Simulation summary

Compound & Space group & Case & Theory & Remark & Result \\
\hline
lanthanum copper selenide (La$_{6}$CuSe$_{5}$) & No. 12 & - & SG4 & - & near-Fermi-level density of states (DOS, window half-width ≈ 0.4 eV) 0.659 states/eV per atom \\
Ir5Pd & P-3m1 & - & LDA & - & near-Fermi-level density of states (DOS, window half-width ≈ 0.4 eV) 1.063 states/eV per atom \\
HfZr2S3Se3 & - & neutral Zr vacancy (site 2 of 2) in a sheet, 27-atom cell & PBEsol & doubtful & VBM depth below vacuum 6.18 eV \\
yttrium copper gallium germanide (Y$_{2}$Cu$_{3}$GaGe$_{4}$) & No. 21 & lithium incorporated on the copper sublattice (4-fold site), 1 out of 9 & PET-OMat-S (machine-learned potential) & - & substitution energy E$_{sub}$ -0.59 eV \\
potassium hexafluorobromate (KBrF$_{6}$) & No. 166 & (11$\bar{2}$0) facet, 7.7 Å slab & HISS+SOC & - & VBM depth below vacuum 9.56 eV \\
sodium zinc tin telluride (Na$_{2}$ZnSnTe$_{4}$) & No. 82 & indium incorporated on the zinc sublattice, 1 out of 4 & r2SCAN & - & unit-cell parameter a 7.224 Å; lattice parameter c 11.28 Å; avg. dopant–NN distance (4 neighbors) 2.807 Å; relative change in volume per atom 2.510 % \\
CaOCl & - & neutral chlorine monovacancy in a sheet, supercell size: 24 atoms & r²SCAN+D3(BJ)-ATM & doubtful & electron affinity (EA) 5.12 eV \\
indium bismuth telluride (InBiTe$_{2}$) & No. 160 & (11$\bar{2}$0) facet, 8.8 Å slab & HSE06 & - & VBM depth below vacuum 4.73 eV \\